First-principles data

Task: estimate the PBE result for ordered Ba0.5Sr0.5TiO3 (P4/mmm, tetragonal) (uniaxial strain ∥ [001]: +0.75%).
Answer: lattice constant a 3.975 Å, lattice constant c 8.021 Å, density 5.460 g/cm³, mean distance to the nearest neighbour 2.148 Å, shortest distance from Ba to its first shell of neighbours 2.811 Å and longest distance from Ba to its first shell of neighbours 2.867 Å

Task: estimate the PBE result for Pt4Bi7Sb (R3).
Answer: lattice constant a 9.538 Å, lattice constant c 11.96 Å, density 12.51 g/cm³, mean distance to the nearest neighbour 2.782 Å, shortest distance from Pt to its first shell of neighbours 2.719 Å and longest distance from Pt to its first shell of neighbours 2.872 Å

Q: What does PBE give for La2MgNi9 (R3m, rhombohedral)?
A: The lattice constant a is 4.999 Å and the lattice constant c is 24.19 Å.

Q: What does PBE+U give for KMn2Na2O4 (Cmcm, orthorhombic)?
A: The lattice constant a is 6.001 Å, the lattice constant b is 8.839 Å and the lattice constant c is 10.81 Å.

Task: estimate the PBE result for Al2AsSb (R3m) (+3% uniaxial strain along [11-20]).
Answer: lattice constant a 4.233 Å, lattice constant c 20.66 Å, density 3.822 g/cm³, mean distance to the nearest neighbour 2.543 Å, shortest distance from Al to its first shell of neighbours 2.489 Å and longest distance from Al to its first shell of neighbours 2.691 Å

Task: estimate the PBE result for PbS4Sn3 (R-3m, rhombohedral) (at p = 4.5 GPa).
Answer: lattice constant a 4.062 Å, lattice constant c 39.83 Å, density 6.053 g/cm³, mean distance to the nearest neighbour 2.863 Å, shortest distance from Pb to its first shell of neighbours 2.925 Å and longest distance from Pb to its first shell of neighbours 2.925 Å

Task: estimate the PBEsol result for CdPSbSn (R3m, rhombohedral) (at p = 6 GPa).
Answer: lattice constant a 4.222 Å, lattice constant c 21.09 Å, density 5.875 g/cm³, mean distance to the nearest neighbour 2.536 Å, shortest distance from P to its first shell of neighbours 2.461 Å and longest distance from P to its first shell of neighbours 2.579 Å

Task: estimate the PBEsol result for Pb3S2Se2Sr (R-3m, rhombohedral).
Answer: lattice constant a 4.262 Å, lattice constant c 41.78 Å, density 7.058 g/cm³ and mean distance to the nearest neighbour 3.003 Å

Task: estimate the PBE result for BaCuRuAs2 (I-4m2).
Answer: lattice constant a 4.128 Å, lattice constant c 12.67 Å, density 6.948 g/cm³, mean distance to the nearest neighbour 2.652 Å, shortest distance from Ba to its first shell of neighbours 3.453 Å and longest distance from Ba to its first shell of neighbours 4.492 Å

Q: What does PBE+U give for Co6EuSi6 (Immm, orthorhombic)?
A: The lattice constant a is 4.948 Å, the lattice constant b is 7.682 Å and the lattice constant c is 8.592 Å.

Q: What does LDA give for ordered W0.5Mo0.5Ge0.5Si1.5 (P4mm, tetragonal)?
A: The lattice constant a is 3.206 Å, the lattice constant c is 7.873 Å, the density is 8.963 g/cm³ and the mean distance to the nearest neighbour is 2.584 Å.

Q: What does r²SCAN give for N7Ti6Zr (C2/m, monoclinic) (ε_biax = -0.8% in the (001) plane)?
A: The lattice constant a is 13.17 Å, the lattice constant b is 3.009 Å, the lattice constant c is 7.476 Å, the density is 5.756 g/cm³, the mean distance to the nearest neighbour is 2.092 Å and the shortest distance from Ti to its first shell of neighbours is 2.044 Å.

Q: What does PBE give for C2Fe4In3 (P4/mmm, tetragonal)?
A: The lattice constant a is 9.241 Å and the lattice constant c is 2.864 Å.

Task: estimate the PBE+U result for AsCrLiO4 (Pnma, orthorhombic).
Answer: lattice constant a 9.706 Å, lattice constant b 6.463 Å and lattice constant c 5.192 Å

Q: What does PBE+U give for CoCu2F7Li (C2/c, monoclinic)?
A: The lattice constant a is 11.68 Å, the lattice constant b is 7.468 Å, the lattice constant c is 7.079 Å and the β of the conventional cell is 120.0 °.

In experiments on unstrained Si3Ta5 (I4/mcm), the density is 13.06 g/cm³ (given as specific gravity). In experiments on unstrained Si3Ta5 (β, W5Si3 type, I4/mcm), a = 9.88, c = 5.06 Å.
Q: What does PBEsol give for α-Si3Ta5 (ε_biax = +0.8% in the (001) plane)?
A: The lattice constant a is 6.557 Å, the lattice constant c is 11.75 Å, the density is 13.00 g/cm³, the mean distance to the nearest neighbour is 2.562 Å, the shortest distance from Si to its first shell of neighbours is 2.416 Å and the longest distance from Si to its first shell of neighbours is 2.938 Å.